DFT results

| Crystal | Space group | Case | Functional | Remark | Result |
|---|---|---|---|---|---|
| BaBi2O4 | No. 12 | n-type carriers | HSE06 + SOC | - | thermoelectric power (TEP) at 900 K with doping of 1e+18 per cubic centimetre -641 μV/K; thermoelectric power (TEP) at 900 K with doping of 1e+19 per cubic centimetre -443 μV/K; thermoelectric power (TEP) at 900 K with doping of 1e+20 per cubic centimetre -247 μV/K; thermoelectric power (TEP) at 900 K with doping of 1e+21 per cubic centimetre -70 μV/K |
| Cu2ZrTeS2 | No. 12 | n-type carriers | HSE06 + SOC | - | thermoelectric power (TEP) at 900 K with doping of 1e+18 per cubic centimetre 49 μV/K; thermoelectric power (TEP) at 900 K with doping of 1e+19 per cubic centimetre -374 μV/K; thermoelectric power (TEP) at 900 K with doping of 1e+20 per cubic centimetre -227 μV/K; thermoelectric power (TEP) at 900 K with doping of 1e+21 per cubic centimetre -67 μV/K |
| B1 cadmium(II) oxide | - | p-type conduction | HSE06 + SOC | - | thermoelectric power (TEP) at 900 K with doping of 1e+18 per cubic centimetre 224 μV/K; thermoelectric power (TEP) at 900 K with doping of 1e+19 per cubic centimetre 665 μV/K; thermoelectric power (TEP) at 900 K with doping of 1e+20 per cubic centimetre 484 μV/K; thermoelectric power (TEP) at 900 K with doping of 1e+21 per cubic centimetre 286 μV/K |
| barium calcium tantalate (Ba3CaTa2O9) | No. 164 | n-type carriers | HSE06 + SOC | - | thermoelectric power (TEP) at 900 K with doping of 1e+18 per cubic centimetre -712 μV/K; thermoelectric power (TEP) at 900 K with doping of 1e+19 per cubic centimetre -515 μV/K; thermoelectric power (TEP) at 900 K with doping of 1e+20 per cubic centimetre -325 μV/K; thermoelectric power (TEP) at 900 K with doping of 1e+21 per cubic centimetre -158 μV/K |
| AgInTeSe | Cc | electrons | r²SCAN + SOC | The undoped crystal's own electrons and holes change the coefficient by 10 μV/K or more up to 10¹⁸ per cm³ at 900 K, and the second set's often at heavier doping and lower temperature too. Those values hang on the gap, and on giving electrons and holes the same relaxation time. r2SCAN usually makes a gap too narrow. HSE06 gives these bands a gap of 0.81 eV | thermoelectric power (TEP) at 900 K with doping of 1e+18 per cubic centimetre -203 μV/K; thermoelectric power (TEP) at 900 K with doping of 1e+19 per cubic centimetre -147 μV/K |
| magnesium orthosilicate (Mg2SiO4) | No. 36 | n-type carriers | HSE06 + SOC | - | thermoelectric power (TEP) at 900 K with doping of 1e+18 per cubic centimetre -513 μV/K; thermoelectric power (TEP) at 900 K with doping of 1e+19 per cubic centimetre -317 μV/K; thermoelectric power (TEP) at 900 K with doping of 1e+20 per cubic centimetre -139 μV/K |
| zinc(II) oxide (ZnO) | No. 186 | n-type carriers | HSE06 + SOC | - | thermoelectric power (TEP) at 900 K with doping of 1e+18 per cubic centimetre -459 μV/K; thermoelectric power (TEP) at 900 K with doping of 1e+19 per cubic centimetre -265 μV/K; thermoelectric power (TEP) at 900 K with doping of 1e+20 per cubic centimetre -103 μV/K |
| YGeF7 | P21 | holes | r²SCAN + SOC | The holes are so heavy that they may hop rather than move in bands, which the calculation assumes | thermoelectric power (TEP) at 900 K with doping of 1e+18 per cubic centimetre 887 μV/K; thermoelectric power (TEP) at 900 K with doping of 1e+19 per cubic centimetre 689 μV/K; thermoelectric power (TEP) at 900 K with doping of 1e+20 per cubic centimetre 491 μV/K; thermoelectric power (TEP) at 900 K with doping of 1e+21 per cubic centimetre 295 μV/K |
| MoTeO6 | No. 148 | n-type carriers | HSE06 + SOC | - | thermoelectric power (TEP) at 900 K with doping of 1e+18 per cubic centimetre -688 μV/K; thermoelectric power (TEP) at 900 K with doping of 1e+19 per cubic centimetre -490 μV/K; thermoelectric power (TEP) at 900 K with doping of 1e+20 per cubic centimetre -296 μV/K; thermoelectric power (TEP) at 900 K with doping of 1e+21 per cubic centimetre -127 μV/K |
| Y2O2(O2) | No. 12 | n-type carriers | HSE06 + SOC | - | thermoelectric power (TEP) at 900 K with doping of 1e+18 per cubic centimetre -776 μV/K; thermoelectric power (TEP) at 900 K with doping of 1e+19 per cubic centimetre -578 μV/K; thermoelectric power (TEP) at 900 K with doping of 1e+20 per cubic centimetre -380 μV/K; thermoelectric power (TEP) at 900 K with doping of 1e+21 per cubic centimetre -189 μV/K |
| Ca6Sn2NF | No. 225 | p-type conduction | r²SCAN + SOC | The undoped crystal's own electrons and holes change the coefficient by 10 μV/K or more up to 10¹⁸ per cm³ at 600 K and up to 10¹⁹ at 900 K, and the second set's often at heavier doping and lower temperature too. Those values hang on the gap, and on giving electrons and holes the same relaxation time. r2SCAN usually makes a gap too narrow. HSE06 gives these bands a gap of 0.51 eV | thermoelectric power (TEP) at 900 K with doping of 1e+18 per cubic centimetre 29 μV/K; thermoelectric power (TEP) at 900 K with doping of 1e+19 per cubic centimetre 185 μV/K; thermoelectric power (TEP) at 900 K with doping of 1e+20 per cubic centimetre 163 μV/K; thermoelectric power (TEP) at 900 K with doping of 1e+21 per cubic centimetre 85 μV/K |
| PbHfS3 | No. 62 | n-type carriers | HSE06 + SOC | - | thermoelectric power (TEP) at 900 K with doping of 1e+18 per cubic centimetre -681 μV/K; thermoelectric power (TEP) at 900 K with doping of 1e+19 per cubic centimetre -483 μV/K; thermoelectric power (TEP) at 900 K with doping of 1e+20 per cubic centimetre -288 μV/K; thermoelectric power (TEP) at 900 K with doping of 1e+21 per cubic centimetre -113 μV/K |
| ordered RuSe0.5S1.5 | No. 4 | n-type carriers | HSE06 + SOC | - | thermoelectric power (TEP) at 900 K with doping of 1e+18 per cubic centimetre -512 μV/K; thermoelectric power (TEP) at 900 K with doping of 1e+19 per cubic centimetre -316 μV/K; thermoelectric power (TEP) at 900 K with doping of 1e+20 per cubic centimetre -139 μV/K |
| NaBaSbS3 | No. 14 | p-type conduction | HSE06 + SOC | - | thermoelectric power (TEP) at 900 K with doping of 1e+18 per cubic centimetre 676 μV/K; thermoelectric power (TEP) at 900 K with doping of 1e+19 per cubic centimetre 478 μV/K; thermoelectric power (TEP) at 900 K with doping of 1e+20 per cubic centimetre 283 μV/K; thermoelectric power (TEP) at 900 K with doping of 1e+21 per cubic centimetre 104 μV/K |
| Mg3Ga2S6 | No. 146 | p-type conduction | r²SCAN + SOC | - | thermoelectric power (TEP) at 900 K with doping of 1e+18 per cubic centimetre 748 μV/K; thermoelectric power (TEP) at 900 K with doping of 1e+19 per cubic centimetre 550 μV/K; thermoelectric power (TEP) at 900 K with doping of 1e+20 per cubic centimetre 351 μV/K; thermoelectric power (TEP) at 900 K with doping of 1e+21 per cubic centimetre 150 μV/K |
| LiSr2NH2 | No. 62 | n-type carriers | r²SCAN + SOC | - | thermoelectric power (TEP) at 900 K with doping of 1e+18 per cubic centimetre -781 μV/K; thermoelectric power (TEP) at 900 K with doping of 1e+19 per cubic centimetre -583 μV/K; thermoelectric power (TEP) at 900 K with doping of 1e+20 per cubic centimetre -386 μV/K; thermoelectric power (TEP) at 900 K with doping of 1e+21 per cubic centimetre -195 μV/K |
| nevskite (BiSe) | P-3m1 | holes | HSE06 + SOC | - | thermoelectric power (TEP) at 900 K with doping of 1e+18 per cubic centimetre -44 μV/K; thermoelectric power (TEP) at 900 K with doping of 1e+19 per cubic centimetre -42 μV/K; thermoelectric power (TEP) at 900 K with doping of 1e+20 per cubic centimetre -21 μV/K; thermoelectric power (TEP) at 900 K with doping of 1e+21 per cubic centimetre 27 μV/K |
| SrF4 | No. 12 | p-type conduction | HSE06 + SOC | - | thermoelectric power (TEP) at 900 K with doping of 1e+18 per cubic centimetre 869 μV/K; thermoelectric power (TEP) at 900 K with doping of 1e+19 per cubic centimetre 670 μV/K; thermoelectric power (TEP) at 900 K with doping of 1e+20 per cubic centimetre 472 μV/K; thermoelectric power (TEP) at 900 K with doping of 1e+21 per cubic centimetre 274 μV/K |
| YAgSe2 | No. 19 | n-type carriers | r²SCAN + SOC | - | thermoelectric power (TEP) at 900 K with doping of 1e+18 per cubic centimetre -705 μV/K; thermoelectric power (TEP) at 900 K with doping of 1e+19 per cubic centimetre -507 μV/K; thermoelectric power (TEP) at 900 K with doping of 1e+20 per cubic centimetre -311 μV/K; thermoelectric power (TEP) at 900 K with doping of 1e+21 per cubic centimetre -134 μV/K |
| Sr2Mg3H10 | C2/m | electrons | r²SCAN + SOC | - | thermoelectric power (TEP) at 900 K with doping of 1e+18 per cubic centimetre -645 μV/K; thermoelectric power (TEP) at 900 K with doping of 1e+19 per cubic centimetre -447 μV/K; thermoelectric power (TEP) at 900 K with doping of 1e+20 per cubic centimetre -252 μV/K; thermoelectric power (TEP) at 900 K with doping of 1e+21 per cubic centimetre -89 μV/K |
| ordered Cs0.25Na0.75Li3GeO4 | No. 87 | n-type carriers | r²SCAN + SOC | - | thermoelectric power (TEP) at 900 K with doping of 1e+18 per cubic centimetre -549 μV/K; thermoelectric power (TEP) at 900 K with doping of 1e+19 per cubic centimetre -352 μV/K; thermoelectric power (TEP) at 900 K with doping of 1e+20 per cubic centimetre -168 μV/K |
| Ca3Al2As4 | No. 15 | p-type conduction | HSE06 + SOC | - | thermoelectric power (TEP) at 900 K with doping of 1e+18 per cubic centimetre 525 μV/K; thermoelectric power (TEP) at 900 K with doping of 1e+19 per cubic centimetre 330 μV/K; thermoelectric power (TEP) at 900 K with doping of 1e+20 per cubic centimetre 156 μV/K; thermoelectric power (TEP) at 900 K with doping of 1e+21 per cubic centimetre 54 μV/K |
| Rb2PaF7 | C2/c | electrons | HSE06 + SOC | The electrons are so heavy that they may hop rather than move in bands, which the calculation assumes | thermoelectric power (TEP) at 900 K with doping of 1e+18 per cubic centimetre -890 μV/K; thermoelectric power (TEP) at 900 K with doping of 1e+19 per cubic centimetre -692 μV/K; thermoelectric power (TEP) at 900 K with doping of 1e+20 per cubic centimetre -493 μV/K; thermoelectric power (TEP) at 900 K with doping of 1e+21 per cubic centimetre -294 μV/K |
| K3Sb2(NO3)2F7 | C2/m | holes | r²SCAN + SOC | The holes are so heavy that they may hop rather than move in bands, which the calculation assumes | thermoelectric power (TEP) at 900 K with doping of 1e+18 per cubic centimetre 824 μV/K; thermoelectric power (TEP) at 900 K with doping of 1e+19 per cubic centimetre 625 μV/K; thermoelectric power (TEP) at 900 K with doping of 1e+20 per cubic centimetre 427 μV/K; thermoelectric power (TEP) at 900 K with doping of 1e+21 per cubic centimetre 229 μV/K |
| ordered Cd0.75Zn0.25Te | No. 121 | p-type conduction | r²SCAN + SOC | - | thermoelectric power (TEP) at 900 K with doping of 1e+18 per cubic centimetre 618 μV/K; thermoelectric power (TEP) at 900 K with doping of 1e+19 per cubic centimetre 424 μV/K; thermoelectric power (TEP) at 900 K with doping of 1e+20 per cubic centimetre 234 μV/K; thermoelectric power (TEP) at 900 K with doping of 1e+21 per cubic centimetre 92 μV/K |
| RhAsTe | No. 198 | p-type conduction | HSE06 + SOC | - | thermoelectric power (TEP) at 900 K with doping of 1e+18 per cubic centimetre 519 μV/K; thermoelectric power (TEP) at 900 K with doping of 1e+19 per cubic centimetre 488 μV/K; thermoelectric power (TEP) at 900 K with doping of 1e+20 per cubic centimetre 298 μV/K; thermoelectric power (TEP) at 900 K with doping of 1e+21 per cubic centimetre 129 μV/K |
| ordered Hf0.5Zr0.5S3 | No. 6 | p-type conduction | r²SCAN + SOC | - | thermoelectric power (TEP) at 900 K with doping of 1e+18 per cubic centimetre 765 μV/K; thermoelectric power (TEP) at 900 K with doping of 1e+19 per cubic centimetre 573 μV/K; thermoelectric power (TEP) at 900 K with doping of 1e+20 per cubic centimetre 376 μV/K; thermoelectric power (TEP) at 900 K with doping of 1e+21 per cubic centimetre 190 μV/K |
| AgCuCdSiS4 | No. 82 | p-type conduction | r²SCAN + SOC | The undoped crystal's own electrons and holes change the coefficient by 10 μV/K or more up to 10¹⁸ per cm³ at 900 K, and the second set's often at heavier doping and lower temperature too. Those values hang on the gap, and on giving electrons and holes the same relaxation time. r2SCAN usually makes a gap too narrow. HSE06 gives these bands a gap of 2.10 eV | thermoelectric power (TEP) at 900 K with doping of 1e+18 per cubic centimetre 785 μV/K; thermoelectric power (TEP) at 900 K with doping of 1e+19 per cubic centimetre 611 μV/K; thermoelectric power (TEP) at 900 K with doping of 1e+20 per cubic centimetre 413 μV/K; thermoelectric power (TEP) at 900 K with doping of 1e+21 per cubic centimetre 220 μV/K |
| SrGeOSe2 | No. 19 | p-type conduction | HSE06 + SOC | - | thermoelectric power (TEP) at 900 K with doping of 1e+18 per cubic centimetre 712 μV/K; thermoelectric power (TEP) at 900 K with doping of 1e+19 per cubic centimetre 514 μV/K; thermoelectric power (TEP) at 900 K with doping of 1e+20 per cubic centimetre 320 μV/K; thermoelectric power (TEP) at 900 K with doping of 1e+21 per cubic centimetre 153 μV/K |
| ScPt2Si | No. 63 | p-type conduction | r²SCAN + SOC | The undoped crystal's own electrons and holes change the coefficient by 10 μV/K or more up to 10²¹ per cm³ at 300 K, up to 10²¹ at 600 K and up to 10²¹ at 900 K, and the second set's often at heavier doping and lower temperature too. Those values hang on the overlap, and on giving electrons and holes the same relaxation time | thermoelectric power (TEP) at 900 K with doping of 1e+18 per cubic centimetre 7 μV/K; thermoelectric power (TEP) at 900 K with doping of 1e+19 per cubic centimetre 7 μV/K; thermoelectric power (TEP) at 900 K with doping of 1e+20 per cubic centimetre 7 μV/K; thermoelectric power (TEP) at 900 K with doping of 1e+21 per cubic centimetre 7 μV/K |
| ZrCuSiAs | P4/nmm | holes | HSE06 + SOC | - | thermoelectric power (TEP) at 900 K with doping of 1e+18 per cubic centimetre -17 μV/K; thermoelectric power (TEP) at 900 K with doping of 1e+19 per cubic centimetre -17 μV/K; thermoelectric power (TEP) at 900 K with doping of 1e+20 per cubic centimetre -17 μV/K; thermoelectric power (TEP) at 900 K with doping of 1e+21 per cubic centimetre -13 μV/K |
| Ag2Ti4O9 | No. 12 | p-type conduction | HSE06 + SOC | - | thermoelectric power (TEP) at 900 K with doping of 1e+18 per cubic centimetre 757 μV/K; thermoelectric power (TEP) at 900 K with doping of 1e+19 per cubic centimetre 559 μV/K; thermoelectric power (TEP) at 900 K with doping of 1e+20 per cubic centimetre 360 μV/K; thermoelectric power (TEP) at 900 K with doping of 1e+21 per cubic centimetre 154 μV/K |